Calculated properties

| formula | case | functional | remark | result |
|---|---|---|---|---|
| low-cristobalite SiO₂(101) carrying 4.9 Si-H moieties per nm² | reaction Mo(PhEt)2 → Mo(PhEt)* + PhEt (Mo(PhEt)2 = bis(ethylbenzene)molybdenum), 10 Pa gas pressure, 1.63 nm² cell | transition-state theory on r2SCAN+rVV10 | this method missed its lab check on sticking probabilities; a lower path may exist; from a constrained structure, not a true saddle; with estimated vibrations | Arrhenius E_a of the reaction from the adsorbed state at 250 °C 2.50 eV; log10 A (s⁻¹), reaction from the adsorbed state, 250 °C 13.9; log10 of the rate constant from the adsorbed state in s⁻¹ at 250 °C -10.3; log10 of the reaction probability at 250 °C -23.7 |
| a-HfO₂ with an OH site density of 6.7 sites/nm² | reaction C6H15OSi* + H2O → C6H16OSi + OH* at a full inhibitor layer of butyl(dimethylamino)dimethylsilane (bound by SiMe2(nBu)(NMe2) + H* → SiC6H15* + C2H7N; 2.5 per nm²), 10 Pa gas pressure, 1.19 nm² cell | transition-state theory on ωB97M-V//r2SCAN+rVV10 | r2SCAN+rVV10 missed its lab check on layers' densities and losses; crowded by its periodic images; one patch of a glass that a learned potential made | Arrhenius E_a of the reaction from the adsorbed state at 250 °C 0.73 eV; log10 of the rate constant from the adsorbed state in s⁻¹ at 250 °C 6.1; log10 of the reaction probability at 250 °C -4.9 |
| TiN(111), with a full layer of O in the places of the next N, and H on one O in three, carrying the product of O-H* + Ru(dmbd)(CO)3 → O-Ru(CO)3(dmbd·H)* | reaction Ru(CO)3(dmbd·H)* + H2 → Ru(CO)2(dmbd·H)(H2)* + CO, 10 Pa gas pressure, 0.93 nm² cell | transition-state theory on r2SCAN+rVV10 | not checked against measurements; includes a rearrangement of the surface | Arrhenius E_a of the reaction from the adsorbed state at 250 °C 0.73 eV; log10 A (s⁻¹), reaction from the adsorbed state, 250 °C 13.9; log10 of the rate constant from the adsorbed state in s⁻¹ at 250 °C 6.9 |
| bare Cu(111) surface | reaction Ru(EtCp)2 → Ru(EtCp)* + EtCp* (Ru(EtCp)2 = bis(ethylcyclopentadienyl)ruthenium) at a full inhibitor layer of imidazole (bound by imidazole → C3H3N2* + ½ H2; 6.1 per nm²), 10 Pa gas pressure, 1.48 nm² cell | transition-state theory on optB88-vdW//r2SCAN+rVV10 | not checked against measurements; a surface atom is drawn up, over an unknown barrier; from a constrained structure, not a true saddle; with estimated vibrations | Arrhenius E_a of the reaction from the adsorbed state at 250 °C 4.13 eV; log10 of the rate constant from the adsorbed state in s⁻¹ at 250 °C -25.9; log10 of the reaction probability at 250 °C -37.1 |
| bare Ru(0001) surface | reaction HfCp(NMe2)3 → C11H22HfN3* + H* (by C-H scission; HfCp(NMe2)3 = (cyclopentadienyl)tris(dimethylamido)hafnium) at a full inhibitor layer of benzenethiol (bound by PhSH → C6H5S* + ½ H2; 1.9 per nm²), less one molecule per cell,, 10 Pa gas pressure, 1.57 nm² cell | transition-state theory on rev-vdW-DF2//r2SCAN+rVV10 | not checked against measurements; an unconfirmed saddle; the inhibitors move aside, over an unknown barrier; with estimated vibrations | Arrhenius E_a of the reaction from the adsorbed state at 250 °C 0.41 eV; log10 of the rate constant from the adsorbed state in s⁻¹ at 250 °C 9.2; log10 of the rate constant of the reverse reaction in s⁻¹ at 250 °C 6.2; log10 of the reaction probability at 250 °C -0.1 |
| O-precovered W(110) (θ = 0.5 ML, threefold hollows, 2×1 structure) | reaction Ru(EtCp)2 → C14H17Ru* + H* (by C-H scission, on the surface's metal atoms; Ru(EtCp)2 = bis(ethylcyclopentadienyl)ruthenium) at a full inhibitor layer of (dimethylamino)trimethylsilane (bound by SiMe3(NMe2) → SiC3H9* + C2H6N*; 1.2 per nm²), 10 Pa gas pressure, 1.70 nm² cell | transition-state theory on rev-vdW-DF2//r2SCAN+rVV10 | not checked against measurements; with estimated vibrations | Arrhenius E_a of the reaction from the adsorbed state at 250 °C 1.41 eV; log10 of the rate constant from the adsorbed state in s⁻¹ at 250 °C -0.1; log10 of the rate constant of the reverse reaction in s⁻¹ at 250 °C 6.8; log10 of the reaction probability at 250 °C -10.4 |
| a-Ta₂O₅ with an OH site density of 4.7 sites/nm² | reaction O-H* + MoCl5 → O-MoCl4* + HCl at a full inhibitor layer of trimethoxy(propyl)silane (bound by Si(nPr)(OMe)3 + H* → SiC5H13O2* + CH4O; 1.6 per nm²), less one molecule per cell,, 10 Pa gas pressure, 1.27 nm² cell | transition-state theory on HSE06-D3(BJ)//r2SCAN+rVV10 | not checked against measurements; one patch of a glass that a learned potential made; the slab has a lower form; with estimated vibrations | Arrhenius E_a of the reaction from the adsorbed state at 400 °C 0.51 eV; log10 of the rate constant from the adsorbed state in s⁻¹ at 400 °C 9.4; log10 of the rate constant of the reverse reaction in s⁻¹ at 400 °C 8.0; log10 of the reaction probability at 400 °C 0.0 |
| amorphous Al2O3 with 7.2 F per nm² | reaction [C6H6N]H* + Ru(EtCp)2 → [C6H6N]Ru(EtCp)* + EtCpH (Ru(EtCp)2 = bis(ethylcyclopentadienyl)ruthenium) at a full inhibitor layer of aniline (bound by aniline → aniline*; 0.9 per nm²), 1.11 nm² cell, gas at 10 Pa | transition-state theory on rev-vdW-DF2//r2SCAN+rVV10 | not checked against measurements; an unconfirmed saddle; one patch of a glass that a learned potential made; the slab has a lower form; with estimated vibrations | Arrhenius E_a of the reaction from the adsorbed state at 250 °C 1.95 eV; log10 of the rate constant from the adsorbed state in s⁻¹ at 250 °C -5.3; log10 of the rate constant of the reverse reaction in s⁻¹ at 250 °C 7.8; log10 of the reaction probability at 250 °C -17.2 |
| bare Ir(111) surface | reaction HfCl4 → HfCl3* + Cl* at a full inhibitor layer of aniline (bound by aniline → aniline*; 1.3 per nm²), 10 Pa gas pressure, 1.59 nm² cell | transition-state theory on r2SCAN+rVV10 | not checked against measurements; with estimated vibrations | Arrhenius E_a of the reaction from the adsorbed state at 250 °C 0.58 eV; log10 A (s⁻¹), reaction from the adsorbed state, 250 °C 13.1; log10 of the rate constant from the adsorbed state in s⁻¹ at 250 °C 7.5; log10 of the rate constant of the reverse reaction in s⁻¹ at 250 °C 8.2; log10 of the one-way (forward) rate per site in s⁻¹ at 250 °C, with no reverse reaction 4.1 |
| amorphous Si3N4 with 4.3 NH2 and 4.3 NH per nm² | reaction [C2H4S2]H* + Ru(EtCp)2 → [C2H4S2]Ru(EtCp)* + EtCpH (Ru(EtCp)2 = bis(ethylcyclopentadienyl)ruthenium) at a full inhibitor layer of 1,2-ethanedithiol (bound by ethanedithiol + NH2* → C2H5S2* + NH3; 3.4 per nm²), less one molecule per cell,, 1.16 nm² cell, gas at 10 Pa | transition-state theory on HSE06-D3(BJ)//r2SCAN+rVV10 | not checked against measurements; a lower path may exist; its edge-sharing tetrahedra may be unusually reactive; one patch of a glass that a learned potential made; the reference layer relaxed to a lower form; the slab has a lower form; with estimated vibrations | Arrhenius E_a of the reaction from the adsorbed state at 250 °C 1.77 eV; log10 of the rate constant from the adsorbed state in s⁻¹ at 250 °C -3.2; log10 of the rate constant of the reverse reaction in s⁻¹ at 250 °C 4.0; log10 of the one-way (forward) rate per site in s⁻¹ at 250 °C, with no reverse reaction -9.5 |
| hydroxylated w-ZnO(0001) with 5.6 bridging OH nm⁻² | reaction MoO2Cl2 → MoO2Cl* + Cl* at a full inhibitor layer of (dimethylamino)trimethylsilane (bound by SiMe3(NMe2) + H* → SiC3H9* + C2H7N; 2.8 per nm²), less one molecule per cell,, 10 Pa gas pressure, 1.44 nm² cell | transition-state theory on HSE06-D3(BJ)//r2SCAN+rVV10 | not checked against measurements; the polar slab has an unscreened field; with estimated vibrations | Arrhenius E_a of the reaction from the adsorbed state at 400 °C 0.50 eV; log10 of the rate constant from the adsorbed state in s⁻¹ at 400 °C 9.5; log10 of the rate constant of the reverse reaction in s⁻¹ at 400 °C 6.1; log10 of the one-way (forward) rate per site in s⁻¹ at 400 °C, with no reverse reaction 4.2 |
| wurtzite CoO(0001) with 5.7 bridging OH per nm² (a model of cobalt's native oxide), carrying the product of Ru(dmbd)(CO)3 → Ru(dmbd)(CO)2* + CO | reaction Ru(dmbd)(CO)2* + H2 → Ru(dmbd)(CO)2(H2) (which leaves the surface), 10 Pa gas pressure, 1.40 nm² cell | transition-state theory on HSE06-D3(BJ)//r2SCAN+rVV10 | not checked against measurements | Arrhenius E_a of the reaction from the adsorbed state at 250 °C 1.21 eV; log10 of the rate constant from the adsorbed state in s⁻¹ at 250 °C -0.1; log10 of the reaction probability at 250 °C -12.8 |
| hydroxylated monoclinic ZrO2(-111), with 4.5 bridging OH per nm² | reaction O-H* + HfCl4 → O-HfCl3* + HCl at a full inhibitor layer of acetic acid (bound by AcOH + OH* → C2H3O2* + H2O; 4.5 per nm²), less one molecule per cell,, 1.33 nm² cell, gas at 10 Pa | transition-state theory on optB88-vdW//r2SCAN+rVV10 | not checked against measurements; with estimated vibrations | Arrhenius E_a of the reaction from the adsorbed state at 250 °C 0.65 eV; log10 of the rate constant from the adsorbed state in s⁻¹ at 250 °C 6.8; log10 of the rate constant of the reverse reaction in s⁻¹ at 250 °C 10.3; k_B T² d ln k_des/dT for the gaseous product at 250 °C 0.60 eV; log10 of the desorption rate constant of the gaseous product in s⁻¹ at 250 °C 9.4; log10 of the reaction probability at 250 °C 0.0 |
| bare cubic TaN(100), distorted | reaction Ru(acac)3 → Ru(acac)2* + acac* (Ru(acac)3 = tris(acetylacetonato)ruthenium), 1.54 nm² cell, gas at 10 Pa | transition-state theory on r2SCAN+rVV10 | this method missed its lab check on sticking probabilities; crowded by its periodic images; from a constrained structure, not a true saddle; the adsorbed molecule has a nearly broken bond; the ideal slab's distortion is peculiar to this cell; with estimated vibrations | Arrhenius E_a of the reaction from the adsorbed state at 250 °C 0.65 eV; log10 A (s⁻¹), reaction from the adsorbed state, 250 °C 12.0; log10 of the rate constant from the adsorbed state in s⁻¹ at 250 °C 5.8 |
| hydroxylated rutile SnO₂(110) with terminal and bridging OH at 4.7 and 4.7 per nm² respectively | reaction Ru(tmm)(CO)3 → Ru(tmm)(CO)2* + CO (Ru(tmm)(CO)3 = tricarbonyl(trimethylenemethane)ruthenium) at a full inhibitor layer of (dimethylamino)trimethylsilane (bound by SiMe3(NMe2) + H* → SiC3H9* + C2H7N; 2.3 per nm²), less one molecule per cell,, 10 Pa gas pressure, 1.29 nm² cell | transition-state theory on HSE06-D3(BJ)//r2SCAN+rVV10 | not checked against measurements; an unconfirmed saddle; sensitive to the slab's thickness; with estimated vibrations | Arrhenius E_a of the reaction from the adsorbed state at 250 °C 1.83 eV; log10 of the rate constant from the adsorbed state in s⁻¹ at 250 °C -3.7; log10 of the rate constant of the reverse reaction in s⁻¹ at 250 °C 8.7; log10 of the reaction probability at 250 °C -15.1 |
| native oxide of molybdenum, modeled as amorphous MoO₃ with 4.1 OH per nm² | reaction O-H* + Ru(tmm)(CO)3 → O-Ru(CO)3(tmm·H)* (Ru(tmm)(CO)3 = tricarbonyl(trimethylenemethane)ruthenium) at a full inhibitor layer of ethanol (bound by EtOH + OH* → C2H5O* + H2O; 3.4 per nm²), 10 Pa gas pressure, 1.46 nm² cell | transition-state theory on HSE06-D3(BJ)//r2SCAN+rVV10 | not checked against measurements; from a constrained structure, not a true saddle; one patch of a glass that a learned potential made; with estimated vibrations | Arrhenius E_a of the reaction from the adsorbed state at 250 °C 0.84 eV; log10 of the rate constant from the adsorbed state in s⁻¹ at 250 °C 5.1; log10 of the rate constant of the reverse reaction in s⁻¹ at 250 °C 2.5; log10 of the one-way (forward) rate per site in s⁻¹ at 250 °C, with no reverse reaction -2.0 |